Computed values

crystal, space group, case, theory, theoretical band-gap energy [eV]
C14H16N2O6, "P-1, triclinic", external pressure of 8 GPa, DFT (LDA), 1.38